First-principles data

formula	symmetry	system	functional	remark	top optical phonon [cm-1]
tetragonal CsAuCl3 perovskite	I4/mmm	-	PBEsol	without LO-TO splitting	335
Sn2GeSi	P-4m2	-	GFN1-xTB (tight binding)	without LO-TO splitting	339
Al2InN4Sc	#166	fixed YScAl2N4 cell	PET-MAD-S 1.6 (machine-learned potential)	without LO-TO splitting	718
thallium bismuth telluride	#166	-	PET-OMAD-S (machine-learned potential)	without LO-TO splitting	113